* MgZnO<sub>2</sub> (space group P-4m2), (100) surface plane, 8.1 Å thick: HSE06 surface energy per unit area 1.21 J m⁻²
* LaAgF4 (space group P4/mmm), (101) surface, 6.6 Å film: SG4 (remark: doubtful: it includes the strain energy of another functional's geometry) surface energy per unit area 0.30 J m⁻²
* RbLiSnF<sub>6</sub> (space group P312), (11-20) surface plane, 8.1 Å thick: r2SCAN surface energy per unit area 0.76 J m⁻²
* Ba<sub>3</sub>Ca (space group P-6m2), (11-20) surface plane, 8.4 Å thick: vdW-DF3-opt2 (remark: doubtful: it includes the strain energy of another functional's geometry) surface energy per unit area 0.42 J m⁻²
* BaPdCuSb<sub>2</sub> (space group P4/nmm), (100) surface plane, 7.0 Å thick: HSE06 (remark: doubtful: it includes the strain energy of another functional's geometry) surface energy per unit area 0.75 J m⁻²
* TaCo<sub>2</sub>NiSi<sub>5</sub> (space group P3m1), (11-20) surface plane, 5.7 Å thick: PBEsol surface energy per unit area 2.12 J m⁻²
* SrCaO4 (space group C2/m), (010) surface, 7.1 Å film: PBEsol surface energy per unit area 0.65 J m⁻²
* Pu<sub>2</sub>Pd<sub>2</sub>In (space group P4/mbm), (100) surface plane, 7.4 Å thick: LDA (remark: not the ground state) surface energy per unit area 1.54 J m⁻²
* Ti<sub>3</sub>WAl<sub>2</sub>C<sub>2</sub> (space group P3m1), (11-20) surface plane, 6.0 Å thick: r2SCAN surface energy per unit area 2.65 J m⁻²
* In<sub>2</sub>S<sub>2</sub>Se (space group C2/c), (001) surface plane, 11.9 Å thick: LDA (remark: doubtful: it includes the strain energy of another functional's geometry) surface energy per unit area 0.22 J m⁻²
* CrPd<sub>3</sub>Cu<sub>3</sub> (space group P6<sub>3</sub>/m), (0001) surface plane, 11.0 Å thick: GAM (remark: not the ground state; doubtful: it includes the strain energy of another functional's geometry) surface energy per unit area 1.08 J m⁻²
* KCd2Zn2As3 (space group R-3m), (11-20) surface, 4.2 Å film: PBEsol surface energy per unit area 0.42 J m⁻²